Task: estimate the PBE0-D3(BJ) on r²SCAN+rVV10 geometries result for the reaction Al-N + HBr → Al-Br + H-N of one molecule with one Al-N bond in non-crystalline AlN (site-averaged over 3 representative bonds) (remark: the same calculation in r2SCAN+rVV10 missed its lab check on reaction energies; a learned potential made the glass; the search is unsure in glasses with a metal; at some sites the attacked bond doesn't fully break; at some sites it includes a lasting rearrangement of the glass).
Answer: E(product) − E(empty glass) − E(free molecule) 2.82 eV

Q: What does r²SCAN+rVV10//rev-vdW-DF2 give for the reaction CHCCHCH(C)O* → CHCCH* + CCHO* on Mo(111) (remark: not checked against measurements)?
A: The reaction energy relative to isolated adsorbed species, without coadsorbate interactions is -0.81 eV.

Q: What does RPBE//r²SCAN+rVV10 give for the reaction C2F3O2* → C2F3O* + O* at a full inhibitor layer of CF3COOH (bound by CF3COOH → C2O2F3* + ½ H2; 6.1 per nm²) on clean copper (111) surface (surface cell area 1.48 nm²) (remark: r2SCAN+rVV10 missed its lab check on layers' densities and losses; other bonds change too; the products may lie far above their lowest places)?
A: The ΔE_rxn to the adsorbed products is 2.41 eV.

Q: What does r²SCAN+rVV10 give for the reaction AlHMe2 → C2H6Al* + H* (by C-H scission, with the H going to the surface's N; AlHMe2 = hydridodimethylaluminium) on bare TiN(100) (1.16 nm² cell) (remark: not checked against measurements)?
A: The reaction energy with the products still adsorbed, referenced to the separated reactants is -1.17 eV.

Task: estimate the rev-vdW-DF2//r²SCAN+rVV10 result for the reaction N-H* + SiCl4 → N-SiCl3* + HCl on amorphous Si3N4, surface groups: 4.3 NH2/nm² + 4.3 NH/nm² (surface cell area 1.16 nm²) (remark: not checked against measurements; its edge-sharing tetrahedra may be unusually reactive; one patch of a glass that a learned potential made; the slab has a lower form).
Answer: net reaction energy with reactants and products at infinite separation -0.50 eV

Q: What does RPBE//rev-vdW-DF2 give for breakdown of IrCl(CO)3 already adsorbed on iridium (111) into IrCl(CO)2* and CO* (remark: this method puts whole depositions too far uphill)?
A: The reaction energy relative to isolated adsorbed species, without coadsorbate interactions is -0.77 eV.

Task: estimate the rev-vdW-DF2 result for SiH2* → SiH* + H* on Ni(111) (remark: not checked against measurements).
Answer: reaction energy relative to isolated adsorbed species, without coadsorbate interactions -0.33 eV

Task: estimate the rev-vdW-DF2 result for the reaction Al(iPr-amd)(CH3)2* → Al(iPr-amd)(CH3)* + CH3* on Al/Co-terminated CoAl(110) (iPr-amd: N,N'-diisopropylacetamidinate) (remark: this method puts whole depositions too far uphill).
Answer: reaction energy relative to isolated adsorbed species, without coadsorbate interactions -0.85 eV

Task: estimate the r²SCAN+rVV10 result for the etch step *RuOF2 + *F → RuOF3(g) (the Ru is an adatom, and takes F from the terrace) on Ru(0001) with its terrace covered by 4.0 F per nm² (1.01 nm² supercell) (remark: not checked against measurements; other bonds change too; the open-shell product is less sure).
Answer: overall reaction energy to the desorbed products 5.04 eV, desorption energy of the product molecule 4.94 eV and desorption energy of the gas-phase product from its most stable adsorbed configuration found 4.92 eV

Task: estimate the RPBE//rev-vdW-DF2 result for TiBr3(ads) → TiBr2(ads) + Br(ads) on TiSi(210) (Si termination, b < c < a setting) (remark: this method puts whole depositions too far uphill).
Answer: reaction energy relative to isolated adsorbed species, without coadsorbate interactions 0.29 eV

Task: estimate the HSE06-D3(BJ)//r²SCAN+rVV10 result for the etch step (*Si)SiH3 + H(g) → *Si• + SiH4(g) (H• breaking the last Si-Si back bond; once the site has reacted with 2 H2) on hydrogen-terminated silicon (110) with one Si-H bond per top-layer atom (cell area 1.25 nm²) (remark: not checked against measurements; may include the relief of strain in an etched pit).
Answer: reaction energy ΔEr (free reactants → free products) -1.71 eV, energy change on forming the adsorbed products from the separated reactants -2.05 eV and desorption energy E_des of the volatile product 0.34 eV

Task: estimate the RPBE//rev-vdW-DF2 result for the reaction CH2CHCCH2* + O* → CH2CHCCH* + OH* on Rh(211) (remark: not checked against measurements).
Answer: reaction energy relative to isolated adsorbed species, without coadsorbate interactions -0.58 eV